## CH$_3$CH(CH$_3$)CH$_3$ on Al/Ru-terminated RuAl(110)
rev-vdW-DF2 results
C-C bond length within the adsorbate: 1.52 Å
C-H bond length within the adsorbate: 1.15 Å